Crystal, Symmetry, Case, Theory, Result
In₂CdSiO₆, R3, [0001] axis strained uniaxially by +3%, r2SCAN meta-GGA, average strain perpendicular to the loading direction -0.635 %
C₃S₈, P-1, P = 1.5 GPa, rVV10, lowest zone-center optical phonon frequency (negative if imaginary) 45.76 cm^-1